Simulation summary

formula  space group  functional  result
tetragonal Ir₂TiAl  I4/mmm  DFT-r2SCAN  ΔH_f -1.1 eV/atom
CuIrS2  R-3m  DFT-r2SCAN  volume per atom 18 Å3/atom